Simulation summary

surface step Ir(CH2CHCH2)* + H* → Ir* + CH3CHCH2* on the Ir(100) surface; rev-vdW-DF2 (remark: the saddle is only one stage's, and another may be higher; DFT didn't follow the whole path; an earlier saddle may be higher); Ir-C bond length in the transition state (breaking bond): 2.71 Å; C-H bond length in the transition state (forming bond): 1.45 Å; ν‡ (magnitude of the imaginary frequency, fixed slab): 832 1/cm; net adsorbate charge at the transition state from Bader analysis: -0.17 e; zero-point energy correction to the forward activation energy: -0.03 eV